rev-vdW-DF2//r²SCAN+rVV10 gives the reaction Cl* + AlMe2* → AlMe2Cl (ligand's removal by a reducing agent's fragment; following AlMe2Cl → AlMe2* + Cl*; the grafted Al is bonded to three Cu of the surface) on bare Cu(111) facet (surface cell area 0.88 nm²) (remark: not checked against measurements) a ΔE_rxn (separated products) of 0.79 eV, a reaction energy, final state = products on the surface before desorption of -0.19 eV and a desorption energy E_des (gaseous product) of 0.97 eV. r²SCAN+rVV10 gives an m-Hf0.5Zr0.5O2 (-111) slab in vacuum (P21/c, 6 cation layers) (Hf and Zr in alternate planes, bare, 2 Sc on Hf sites and 1 O vacancy per 44 Å² cell, dopants in the outermost cation layer) (remark: not checked against measurements) a dopant-induced mean bond-vector change of cation layer 1 (layers counted from the face near the dopants) of 0.37 Å, a dopant-induced mean bond-vector change of cation layer 2 (layers counted from the face near the dopants) of 0.06 Å, a dopant-induced mean bond-vector change of cation layer 3 (layers counted from the face near the dopants) of 0.02 Å, a dopant-induced mean bond-vector change of cation layer 4 (layers counted from the face near the dopants) of 0.01 Å, a dopant-induced mean bond-vector change of cation layer 5 (layers counted from the face near the dopants) of 0.00 Å and a dopant-induced mean bond-vector change of cation layer 6 (layers counted from the face near the dopants) of 0.00 Å. PBEsol on r²SCAN+rVV10 geometries gives a short-circuited metal-insulator-metal stack (metal: Mo(110), insulator: wurtzite Al0.67Sc0.33N(0001)) (8 cation planes thick, ordered alloy with zigzag chains of the rarer cation, bcc Mo strained to fit the film, single domain, with 1/3 F added for each outermost cation at its top interface, at the bottom electrode) (remark: the same calculation in r2SCAN+rVV10 missed its lab check; an interface reacted; includes any change in the interface's bonding) a ferroelectric modulation of the electron barrier height (polarisation away from minus towards the electrode) of -0.35 eV. RPBE-D3//r²SCAN+rVV10 gives WF6 on Si-H-terminated α-cristobalite SiO2(101) (4.9 Si-H per nm²) (adsorbed as the whole molecule, 0.61 per square nanometre) (remark: not checked against measurements) an E_ad (negative values indicate attraction to the surface) of -0.28 eV. r²SCAN ΔSCF on r²SCAN+rVV10 geometries predicts that a C atom (in CO2; bonded to 2 O, and to Si of the surface) of reacted CO2 (inserted into a surface Si-Si bond) on Si(100)-(2×1), with one NH2 and one H on each dimer, and every NH2 on the same side of the row (coverage 0.85 per nm²) (remark: not checked against measurements; other products may be lower; less sure, as electrons probably drifted into a level that the hole pulls down) has a C 1s chemical shift referenced to the carbon atom bonded to 2 O in the free CO2 molecule of -6.08 eV and a screening contribution to the C 1s binding energy shift with respect to C bound to 2 O atoms in gaseous CO2 of -4.19 eV. HSE06-D3(BJ)//r²SCAN+rVV10 predicts that the ligand transfer F* + AlCl(CH3)2 → CH3* + AlFCl(CH3), which hands CH3 to a top Mg atom (originally bonded to 5 F; already with 1 CH3 in place of as many F) on (110) MgF2 (surface unit cell of 1.58 nm²) (remark: not checked against measurements; the ligand ends on another atom) has a reaction energy from the separated reactants to the separated products of 1.00 eV. HSE06 on r²SCAN geometries predicts that an In atom (bonded to 5 O; to 6 O without the defect; 3.01 Å from the defect) at an O vacancy with one H 3.9 Å away (charge +1; as H on metal; the missing O was bonded to 1 In and 3 Zn; the metals nearest to the vacant site are Zn at 2.0 Å, Zn at 2.1 Å, Zn at 2.4 Å, In at 2.5 Å and In at 3.0 Å) in amorphous InGaZnO_x (In/Ga/Zn molar ratio 3/1/1) (remark: such values missed their lab check, which had only other elements; a learned potential made the glass; the sign means little, as η is near 1) has a nuclear quadrupole interaction constant C_Q(¹¹⁵In) of -247 MHz. hybrid DFT (HSE06) gives an interfacial As-vacancy–H complex in the coherently strained In0.5Ga0.5As/InP(001) heterostructure (0.8 Å deep in In0.5Ga0.5As, measured from interface 1) (remark: one site in one model; its depth differs with its charge; not checked against measurements) an E_b (>0 bound) vs. interstitial H at 8.9 Å in In0.5Ga0.5As, E_F = E_VBM(In0.5Ga0.5As) of 0.78 eV. RPBE//r²SCAN+rVV10 predicts that the reaction 1/2 H2(g) → H(surface) on H-covered GaAs(110) at a coverage of 13.3 H atoms/nm², starting from the clean surface (surface unit cell of 1.35 nm²) (remark: r2SCAN+rVV10 missed its lab check on metals; a rebuilt layer, which a real surface needn't reach) has an average reaction energy from zero to this coverage of 0.14 eV and a coverage-averaged reaction energy, 11.8 nm⁻² → this coverage of 0.35 eV. hybrid DFT (HSE06) predicts that the Sc_Hf–H_i pair in monoclinic hafnium(IV) oxide (charge +1, spin 1/2, about C1 symmetry, nucleus: O with 3 Hf at 2.02 to 2.21 Å, 2.74 Å from the atom with the most spin) has a p-orbital spin population in the atom's PAW sphere of 0.049 electrons. DFT (r2SCAN) gives Cr at the Σ5 (001) twist boundary in body-centred cubic Mo (0.99 nm² per solute atom) (remark: this method missed its lab check) an energy change on moving the solute from a substitutional site in bulk Mo to the most stable segregation site of -0.43 eV. r²SCAN+rVV10 predicts that the IrAl/Ga0.67Sc0.33N/IrAl stack in short circuit ((0001)-oriented wurtzite film, Al-terminated (001) electrodes) (8 cation monolayers (ML), ordered zigzag-chain arrangement of the rarer cation, CsCl-type IrAl lattice-matched to the film by strain, ideal abrupt interfaces, one domain, counting starts at the interface at the tail of P) (remark: not checked against measurements) has a mean Bader charge per cation in cation plane 1 of 1.67 e, a mean Bader charge per cation in cation plane 2 of 1.69 e, a mean Bader charge per cation in cation plane 3 of 1.69 e, a mean Bader charge per cation in cation plane 4 of 1.70 e, a mean Bader charge per cation in cation plane 5 of 1.70 e and a mean Bader charge per cation in cation plane 6 of 1.69 e. hybrid DFT (HSE06) gives interstitial H near the interface of nitrided SiO2 on the polar faces of 4H-SiC (0.3 Å into the amorphous SiO2 from interface 2, the C face, (000-1), of 4H-SiC against nitrided SiO2, bonded to 1 N at charge +1, bonded to 1 C at charge -1) (remark: one site in one model; its rebonding leaves an atom further out short of a bond) an integrated spin density in charge state 0 of 1 μ_B, a shortest interatomic distance from the H atom to a bonded neighbour, C, charge state 0 of 1.095 Å, a q_IAO(H), charge state 0 of 0.21 e and a largest atomic Hirshfeld spin population, on C, charge state 0 of 0.55 μ_B. r²SCAN with semicore states predicts that an O atom (bonded to 3 In at 2.11 to 2.15 Å) in amorphous InGaZnO_x (In/Ga/Zn molar ratio 3/2/1) (defect-free, melt-quenched sample 3) (remark: such values missed their lab check; a learned potential made the glass) has a ¹⁷O quadrupolar coupling constant C_Q of 5.08 MHz. rev-vdW-DF2 gives subsurface interstitial N under the ferromagnetic Ni(111) surface (the most weakly bound atom of an adsorbed layer of 4.2 N atoms/nm² (2 per cell), with the others left on the surface, most stable site up to 2.15 Å deep) a height of the nitrogen atom over the uppermost atoms of the pristine surface of -0.82 Å, a minimum N–Ni interatomic distance of 1.80 Å, a d(N–N) to the nearest other atom of the adlayer of 3.27 Å, a Bader charge on N of -0.97 e and a Δm_tot of the slab of -4.2 μ_B. hybrid DFT (HSE06) predicts that the Ga_Al–Si_Al pair in theta-aluminum(III) oxide (lowest-energy configuration for each charge state) (remark: not checked against measurements) has a lowest principal value of the elastic dipole tensor for q = +1, E_F = E_VBM (positive = expansive) of -1.2 eV, an elastic dipole P_mid (intermediate eigenvalue, positive for outward expansion of the crystal), charge +1, E_F = VBM of 0.9 eV and a P_1 in the +1 charge state for E_F = E_v (elastic dipole principal values ordered P_1 ≥ P_2 ≥ P_3, positive for dilatation of the crystal) of 2.4 eV. rev-vdW-DF2 gives the reaction Si2Cl6* → SiCl2SiCl3* + Cl* on Si-terminated C54-TiSi2(111) precovered with 3.3 (Cp) per nm² (1.82 nm² surface supercell) (remark: the barrier may be too high, as the path starts above the reactants' lowest state; the barrier may be too low, as DFT didn't follow the whole path) a Cl-Si bond length in the transition state (breaking bond) of 2.48 Å, an imaginary frequency of the transition state (magnitude, rigid slab) of 125 cm-1, a net atomic Bader charges summed over the adsorbate in the transition state of -0.63 e and a ZPE correction to the forward barrier of -0.05 eV. HSEsol gives the Y_Hf–H_i pair in hafnon (hafnium(IV) silicate) (lowest-energy configuration for each charge state) (remark: not checked against measurements) a relaxation volume in charge state 0 of 9.1 Å³, a dE_f/dε for biaxial strain in the (001) plane, tension positive, q = 0 of -189 meV/%, a dE_f/dε for uniaxial stress ∥ [100] (ε > 0 in tension, q = 0, min. over orientations) of -111 meV/% and a strain sensitivity of the defect formation energy under [100] uniaxial tensile stress, signed maximum over orientations (q = 0) of -68 meV/%. LAK + Landauer transport gives the Σ7(321)[-111] symmetric tilt GB of CsCl-type RuAl with Ti replacing Ru (GB solute coverage = 3.0 atoms nm⁻²) (remark: the same calculation in r2SCAN missed its lab check on pure metals' clean boundaries; the solute changed the boundary's structure; may not be converged) a solute contribution to the specific grain boundary resistance of 0.37 fΩ m², a specific resistance (resistance × area) of 1.55 fΩ m², a mean electron reflection probability of 67.9 % and a Landauer–Büttiker conductance per unit area of 0.4381 ×10¹⁵ S/m². LAK + defect scattering theory gives the O_i–V_Ti pair in pentatitanium trisilicide (space group P63/mcm) (Ti vacancy on the 4d site) (remark: not checked against measurements; only the initial slope, as a whole at.% may add far less; only metastable, as the same atoms are lower as a pair) an isotropic average of the dilute-limit defect resistivity per at.% of 122 μΩ cm per at.%. RPBE//rev-vdW-DF2 predicts that N2 on the (111) surface of rhodium precovered with 6.0 chlorine atoms per nm² (1.01 nm² surface supercell) (remark: the same calculation in rev-vdW-DF2 missed its lab check on clean surfaces) has an adsorption energy, with more negative values meaning stronger binding of -0.09 eV and a coverage-induced change in adsorption energy from the clean surface (positive if weaker) of 0.11 eV. r²SCAN+rVV10//rev-vdW-DF2 gives the elementary step CH2CHCH2* + * → CH2CCH2* + H* on Pt(111) (remark: not checked against measurements) a reaction energy for separately adsorbed reactants and products of 0.05 eV. PBEsol (partly with r²SCAN force constants) + T-matrix and Boltzmann transport predicts that the Ag_Si defect in 4H-carborundum (polytype 4H, Si h-site, defect charge -1, spin 2S = 2, no carrier-phonon scattering, N_def = 1×10²⁰ cm⁻³) (remark: the same calculation in r2SCAN missed its lab check on dopants that give free carriers; the defect's scattering is probably a little low; leaves out scattering by the defect's spin or reorientation; may not be converged in the phonon mesh; rough, as its electronic state depends on the k-points; the force constants are rough; sensitive to a small gap between the defect's levels) has a κ_lat perpendicular to c at 300 K of 115 W/mK and a lattice thermal conductivity along the c axis at 300 K of 106 W/mK. PBE0-D3(BJ)/SMD//B3LYP-D4 gives the aqueous cleavage of the Si-H bond of Si-H at a corner of a ten-atom cage cut from silicon and capped with H, as on a (111) face (a cluster model of silicon) by acid hydrolysis with H3O⁺ (3 further explicit waters, etchant at 1 mol/L, direct path with no adduct) (remark: this method missed its lab check; the change with temperature is unreliable; probably too high, as the hydronium must stay beside the bond) a log10 of the per-bond transition state theory rate in s⁻¹ at 80 °C in 1 M etchant of -14.6 and a log10 of the per-bond transition state theory rate in s⁻¹ at 160 °C in 1 M etchant of -11.3. harmonic transition-state theory on RPBE//rev-vdW-DF2 predicts that H abstraction from the hfac ligand, Ir(hfac)(CO)2* → Ir(CF3C(O)CC(CF3)O)(CO)2* + H*, on C2H5-covered Ir(111) (4.3 nm⁻²) (1.61 nm² cell, hfac: hexafluoroacetylacetonate) (remark: the barrier may be too high, as the path starts above the reactants' lowest state; any barrier to entering the layer is left out; may be too fast, as any rise to the separated fragments isn't counted) has a base-10 logarithm of the reaction probability per incident gas molecule at 300 °C, if not blocked by the layer of -37.6. RPBE at r²SCAN's lattice predicts that the Be_In defect in cubic diindium trioxide (charge state -1, C1 symmetry) has an average Be–O bond length over 3 bonds to the defect Be of 1.627 Å. LAK on r²SCAN geometries predicts that a Ga atom (bonded to 4 O at 1.82 to 1.90 Å) (the lower in coupling of 2 such) in a-Ga-Zn-O (cation ratio Ga:Zn = 1:1) (defect-free, melt-quenched sample 6) (remark: such values missed their lab check; a learned potential made the glass) has a quadrupole interaction constant C_Q of the ⁷¹Ga nucleus of -13.7 MHz. r²SCAN+rVV10 predicts that a shorted capacitor of wurtzite Al0.67Sc0.33N (0001) on Ti-ended TiN(111) and under W(110) (8 cation planes thick, ordered alloy with zigzag chains of the rarer cation, rock-salt TiN and bcc W strained to fit the film, abrupt single-domain model) (remark: not checked against measurements; the bottom electrode is strained by up to 5.6%) has a Δ[(φ_n,top + φ_n,bottom)/2] between polarization states (up − down) of -0.33 eV, an E_up − E_down per unit area of -1.04 J m-2 and a top electrode (TE) bias at which neither polarisation direction is energetically favoured (first-order approximation) of 0.46 V. r²SCAN+rVV10 predicts that a bilayer of boron phosphide on MoSSe (Se-Mo-S from the bottom) sliding from AbA Bc to AbA Ca stacking (sites lettered from the bottom, anions in capitals, strained to a common lattice) (remark: not checked against measurements) has a cell parameter a of 3.216 Å, a biaxial mismatch strain in the MoSSe (Se-Mo-S from the bottom) layer of -0.62 %, a lone-MoSSe-layer potential step magnitude on this lattice of 0.747 V, a biaxial strain of the boron phosphide layer of 0.53 % and an interlayer binding energy (in AbA Bc stacking) of 20.14 meV/Å². LAK on r²SCAN geometries predicts that GaAlAs2 (P-4m2) with Cd on 3.12% of the Ga sites (3.4×10²⁰ cm⁻³) (ordered alloy, periodic array of neutral dopants, at the undoped r2SCAN lattice, no spin-orbit coupling) (remark: the same calculation in HSE06 missed its lab check) has a blue shift of the absorption edge of 0.088 eV, a free-hole optical mass m_opt of 0.546 m₀ and a plasma energy E_p without background dielectric screening of 0.929 eV. hybrid DFT (HSE06) gives the Y_Al–V_Al pair in wurtzite aluminium nitride (space group P63mc) (charge -1, spin 1, about Cs symmetry, nucleus: Y with 5 N at 2.10 to 2.59 Å, part of the defect, 4.19 Å from the atom with the most spin) (remark: the isotropic part lacks core polarization) an A_iso(⁸⁹Y) of 1.00 MHz and a ⁸⁹Y dipolar hyperfine coupling constant T (A∥ = A_iso + 2T) of -0.48 MHz. PBEsol on HSE06 geometries predicts that the Ni_Zr defect in baddeleyite (zirconium(IV) oxide) (charge -2, spin 1, about C1 symmetry, nucleus: Ni with 5 O at 1.98 to 2.27 Å, part of the defect and with the most spin) (remark: transition-metal guests' couplings missed their lab check; the orbital term is left out, and may be large) has a ⁶¹Ni anisotropic hyperfine interaction constant b (A_∥ = a + 2b) of 4.59 MHz.